- alpha-Si3N4, Re incorporated on the Si sublattice (site 1 of 2), 1 in 12: PET-OMat-S (machine-learned potential) substitutional energy 5.80 eV
- In2S2Te in I41md, Br substituting for S, 1 in 12: PBEsol substitutional energy 0.69 eV
- Ga3Al3PAs5 in P1, No. 1, Si incorporated on the As sublattice (site 2 of 5), 1 in 10: PBEsol substitutional energy 1.83 eV
- TiNb3C2As2 in P3m1, No. 156, Zr incorporated on the Ti sublattice, 1 in 4: r²SCAN+rVV10 substitutional energy -0.03 eV
- Na4MgSi2Se6 in C2, Sb substituting for Si, 1 in 4: HSE06 (remark: doubtful: it includes the strain energy of another functional's geometry) substitutional energy 2.38 eV
- VSi2 in P3212, Zn substituting for Si, 1 in 18: SevenNet-l3i5 (machine-learned potential) substitutional energy 1.02 eV
- Zr3CN2 in P-6m2, No. 187, O incorporated on the N sublattice (site 1 of 2), 1 in 12: SevenNet-l3i5 (machine-learned potential) substitutional energy -1.90 eV
- Sc2Ni9Ga in P4/mmm, No. 123, Fe incorporated on the Ni sublattice (site 3 of 4), 1 in 36: PET-OMat-S (machine-learned potential) substitutional energy 0.69 eV
- Zn5S3Te2 in R3m, Cl substituting for S (site 3 of 3), 1 in 12: LDA (remark: doubtful: it includes the strain energy of another functional's geometry) substitutional energy 1.21 eV
- PbZn3S4 in P-43m, No. 215, Al incorporated on the Zn sublattice, 1 in 12: LDA (remark: doubtful: it includes the strain energy of another functional's geometry) substitutional energy 0.35 eV
- Ti2GaC MAX phase, Hf incorporated on the Ti sublattice, 1 in 16: MACE-MPA-0 (machine-learned potential) substitutional energy 0.21 eV
- Ge2Sb4SeTe7 in Pm, I substituting for Te (site 2 of 7), 1 in 14: LDA (remark: doubtful: it includes the strain energy of another functional's geometry) substitutional energy -0.12 eV